DFT results

GGA-PBEsol predicts that the band of the bend of CH bonded to two C and Hf (mixed with the C-C stretch of CH bonded to two C and Hf; the highest in wavenumber of 5 such; 4 modes per cell) at the reacting site after the step O-Hf(C5H5)2Cl* + H2O → O-Hf(C5H5)2(OH)* + HCl (earlier: HfCp2Cl2 binds at O-H and loses Cl as HCl) on (101) surface of α-cristobalite SiO2 with 4.9 Q³ silanols/nm² (A_cell = 1.6 nm²) (remark: not checked against measurements; another conformer than in r2SCAN+rVV10; the product may have lower forms; rough, from few k-points) has an infrared intensity (per cell, summed over both in-plane directions) of 13 km/mol.